Calculations on Tl3OBr [P63/mmc] with HSE06 yield a calculated smallest direct band-gap energy Eg,dir of 1.85 eV. Calculations on Ca2AsCl [R-3m] with HSE06 yield a calculated smallest direct band-gap energy Eg,dir of 2.13 eV.